Computed values

Dy3Ir4Ge13 in Pm-3n by r²SCAN -> states at the Fermi level per eV per atom of its element (Dy 5d) 0.33, states at the Fermi level per eV per atom of its element (Ir 5d) 0.24, states at the Fermi level per eV per atom of its element (Ge 4s) 0.047, states at the Fermi level per eV per atom of its element (Ge 4p) 0.29
Sr2GaTeSe5 in Cmc2_1 by r²SCAN+rVV10 -> states at the Fermi level per eV per atom of its element (Sr 4d) 0.020, states at the Fermi level per eV per atom of its element (Ga 4s) 0.045, states at the Fermi level per eV per atom of its element (Ga 4p) 0.042, states at the Fermi level per eV per atom of its element (Te 5s) 0.005, states at the Fermi level per eV per atom of its element (Te 5p) 0.23, states at the Fermi level per eV per atom of its element (Se 4p) 0.046
Ru2MnAl in Fm-3m by r²SCAN -> states at the Fermi level per eV per atom of its element (Ru 4d) 0.56, states at the Fermi level per eV per atom of its element (Mn 3d) 0.40, states at the Fermi level per eV per atom of its element (Al 3p) 0.046
La3Pd4Ge2 in C2/m by r²SCAN -> states at the Fermi level per eV per atom of its element (La 5d) 0.59, states at the Fermi level per eV per atom of its element (La 4f) 0.10, states at the Fermi level per eV per atom of its element (Pd 4d) 0.29, states at the Fermi level per eV per atom of its element (Ge 4s) 0.040, states at the Fermi level per eV per atom of its element (Ge 4p) 1.02
Ca3Pd6PtB2 in R-3m by r²SCAN -> states at the Fermi level per eV per atom of its element (Ca 3d) 0.13, states at the Fermi level per eV per atom of its element (Pd 4d) 0.080, states at the Fermi level per eV per atom of its element (Pt 5d) 0.13, states at the Fermi level per eV per atom of its element (B 2p) 0.24
Ca3MgNi14 in R3m by r²SCAN -> states at the Fermi level per eV per atom of its element (Ca 3d) 0.15, states at the Fermi level per eV per atom of its element (Ni 3d) 0.74
Nb2Co3B2 in C2/m by r²SCAN -> states at the Fermi level per eV per atom of its element (Nb 4d) 0.53, states at the Fermi level per eV per atom of its element (Co 3d) 0.82, states at the Fermi level per eV per atom of its element (B 2p) 0.17
SrIn8Bi6 in R-3 by r²SCAN+rVV10 -> states at the Fermi level per eV per atom of its element (Sr 4d) 0.21, states at the Fermi level per eV per atom of its element (In 5s) 0.21, states at the Fermi level per eV per atom of its element (In 5p) 0.29, states at the Fermi level per eV per atom of its element (Bi 6s) 0.058, states at the Fermi level per eV per atom of its element (Bi 6p) 0.29
LaSc5In4 in P4/mmm by r²SCAN -> states at the Fermi level per eV per atom of its element (La 5d) 0.57, states at the Fermi level per eV per atom of its element (La 4f) 0.11, states at the Fermi level per eV per atom of its element (Sc 3d) 0.63, states at the Fermi level per eV per atom of its element (In 5s) 0.021, states at the Fermi level per eV per atom of its element (In 5p) 0.14
Sc4Zn2Ga5 in P2/m by r²SCAN -> states at the Fermi level per eV per atom of its element (Sc 3d) 1.13, states at the Fermi level per eV per atom of its element (Zn 3d) 0.020, states at the Fermi level per eV per atom of its element (Ga 4s) 0.026, states at the Fermi level per eV per atom of its element (Ga 4p) 0.31
Sr2CaLaO4 in P2/m by r²SCAN -> states at the Fermi level per eV per atom of its element (Sr 4d) 0.31, states at the Fermi level per eV per atom of its element (Ca 3d) 0.18, states at the Fermi level per eV per atom of its element (La 5d) 0.69, states at the Fermi level per eV per atom of its element (La 4f) 0.082, states at the Fermi level per eV per atom of its element (O 2p) 0.028
ordered Pd3Ga0.75Al0.25 in P4/mmm by r²SCAN -> states at the Fermi level per eV per atom of its element (Pd 4d) 0.83, states at the Fermi level per eV per atom of its element (Ga 4s) 0.21, states at the Fermi level per eV per atom of its element (Ga 4p) 0.15, states at the Fermi level per eV per atom of its element (Al 3p) 0.14
Sr3PdAg in P2_1/c by r²SCAN -> states at the Fermi level per eV per atom of its element (Sr 4d) 0.59, states at the Fermi level per eV per atom of its element (Pd 4d) 0.088, states at the Fermi level per eV per atom of its element (Ag 4d) 0.024
Fr3ZnF6 in Fm-3m by r²SCAN -> states at the Fermi level per eV per atom of its element (Zn 3d) 0.87, states at the Fermi level per eV per atom of its element (F 2p) 0.43
Zr2RhGa8 in P4/mmm by r²SCAN -> states at the Fermi level per eV per atom of its element (Zr 4d) 0.53, states at the Fermi level per eV per atom of its element (Rh 4d) 0.30, states at the Fermi level per eV per atom of its element (Ga 4s) 0.078, states at the Fermi level per eV per atom of its element (Ga 4p) 0.20
Mg3Ni2PdIn3 in P-62m by r²SCAN -> states at the Fermi level per eV per atom of its element (Ni 3d) 0.54, states at the Fermi level per eV per atom of its element (Pd 4d) 0.11, states at the Fermi level per eV per atom of its element (In 5s) 0.084, states at the Fermi level per eV per atom of its element (In 5p) 0.42
ScPd4In3 in I4/mmm by r²SCAN -> states at the Fermi level per eV per atom of its element (Sc 3d) 0.58, states at the Fermi level per eV per atom of its element (Pd 4d) 0.18, states at the Fermi level per eV per atom of its element (In 5s) 0.060, states at the Fermi level per eV per atom of its element (In 5p) 0.30
CuAg12In3 in P4/mmm by r²SCAN -> states at the Fermi level per eV per atom of its element (Cu 3d) 0.076, states at the Fermi level per eV per atom of its element (Ag 4d) 0.043, states at the Fermi level per eV per atom of its element (In 5s) 0.10, states at the Fermi level per eV per atom of its element (In 5p) 0.52
Y2Co15Al2 in R-3m by r²SCAN -> states at the Fermi level per eV per atom of its element (Y 4d) 0.37, states at the Fermi level per eV per atom of its element (Co 3d) 0.66, states at the Fermi level per eV per atom of its element (Al 3p) 0.27
MnFePt3 in C2/c by r²SCAN -> states at the Fermi level per eV per atom of its element (Mn 3d) 0.19, states at the Fermi level per eV per atom of its element (Fe 3d) 0.68, states at the Fermi level per eV per atom of its element (Pt 5d) 0.40
ordered Zr0.25Ti0.75V2 in Cm by r²SCAN -> states at the Fermi level per eV per atom of its element (Zr 4d) 1.31, states at the Fermi level per eV per atom of its element (Ti 3d) 1.83, states at the Fermi level per eV per atom of its element (V 3d) 1.16
FeCo in P2_1/m by r²SCAN -> states at the Fermi level per eV per atom of its element (Fe 3d) 0.33, states at the Fermi level per eV per atom of its element (Co 3d) 0.39
La2PdZrS5 in Cmc21 by r²SCAN -> states at the Fermi level per eV per atom of its element (La 5d) 0.020, states at the Fermi level per eV per atom of its element (La 4f) 0.014, states at the Fermi level per eV per atom of its element (Pd 4d) 0.15, states at the Fermi level per eV per atom of its element (Zr 4d) 0.12, states at the Fermi level per eV per atom of its element (S 3p) 0.033
Ca3Zn4Sn2 in C2/m by r²SCAN -> states at the Fermi level per eV per atom of its element (Ca 3d) 0.38, states at the Fermi level per eV per atom of its element (Zn 3d) 0.004, states at the Fermi level per eV per atom of its element (Sn 5s) 0.009, states at the Fermi level per eV per atom of its element (Sn 5p) 0.18
La2MnIn8 in P4/mmm by r²SCAN -> states at the Fermi level per eV per atom of its element (La 5d) 0.41, states at the Fermi level per eV per atom of its element (La 4f) 0.11, states at the Fermi level per eV per atom of its element (Mn 3d) 0.43, states at the Fermi level per eV per atom of its element (In 5s) 0.063, states at the Fermi level per eV per atom of its element (In 5p) 0.24
MgHfZn3 in Cmcm by r²SCAN -> states at the Fermi level per eV per atom of its element (Hf 5d) 1.22, states at the Fermi level per eV per atom of its element (Zn 3d) 0.014
Y3Ta2N6 in I4/mmm by r²SCAN -> states at the Fermi level per eV per atom of its element (Y 4d) 0.13, states at the Fermi level per eV per atom of its element (Ta 5d) 0.24, states at the Fermi level per eV per atom of its element (N 2p) 0.037
CaNiPuS3 in Cmcm by r²SCAN -> states at the Fermi level per eV per atom of its element (Ca 3d) 0.049, states at the Fermi level per eV per atom of its element (Ni 3d) 0.92, states at the Fermi level per eV per atom of its element (Pu 6d) 0.084, states at the Fermi level per eV per atom of its element (Pu 5f) 2.06, states at the Fermi level per eV per atom of its element (S 3p) 0.087
TiCr2Co9 in R3m by r²SCAN -> states at the Fermi level per eV per atom of its element (Ti 3d) 0.39, states at the Fermi level per eV per atom of its element (Cr 3d) 0.47, states at the Fermi level per eV per atom of its element (Co 3d) 0.80
CaRuGa in P4/nmm by r²SCAN -> states at the Fermi level per eV per atom of its element (Ca 3d) 0.28, states at the Fermi level per eV per atom of its element (Ru 4d) 0.74, states at the Fermi level per eV per atom of its element (Ga 4s) 0.046, states at the Fermi level per eV per atom of its element (Ga 4p) 0.42
MoPd5Ag2 in I4/mmm by r²SCAN -> states at the Fermi level per eV per atom of its element (Mo 4d) 1.88, states at the Fermi level per eV per atom of its element (Pd 4d) 0.33, states at the Fermi level per eV per atom of its element (Ag 4d) 0.074
Ag3Sn4 in C2/m by r²SCAN -> states at the Fermi level per eV per atom of its element (Ag 4d) 0.072, states at the Fermi level per eV per atom of its element (Sn 5s) 0.092, states at the Fermi level per eV per atom of its element (Sn 5p) 0.51